{"formula": "amorphous InGaZnO4 (cooled at 3 K/ps)", "case": "O atom (bonded to 3 In and 1 Ga; 3.23 Å from the defect) at an O vacancy holding two H (charge +2; as one H on metal and a hydroxyl; the missing O was bonded to 2 In and 1 Ga; nearest metals Ga at 1.9 Å, In at 2.0 Å, In at 2.3 Å, Ga at 3.3 Å and Zn at 3.6 Å)", "xc": "r2SCAN meta-GGA", "remark": "such values missed their lab check; a learned potential made the glass", "electric quadrupole coupling constant C_Q of the O-17 nucleus [MHz]": 4.77, "quadrupolar asymmetry": 0.10}